With HSE06+D3(BJ), we obtain for orthorhombic As$_{2}$B$_{2}$NSb (Imm2) (P = 1 GPa) a theoretical band gap of 0.0 eV. With DFT (LDA), we obtain for Pt2Ge2TeSe (P21) (-2% uniaxial strain along [010]) a theoretical band gap of 0.2 eV. Calculations on tetragonal Au$_{4}$CoRu$_{4}$ (I4/mmm) ((100) in-plane biaxial strain of -3.6%) with DFT-r2SCAN yield a theoretical band gap of 0.0 eV. With N12-SX, we obtain for orthorhombic Ag$_{2}$S$_{4}$SnSr (I222) a theoretical band gap of 1.2 eV.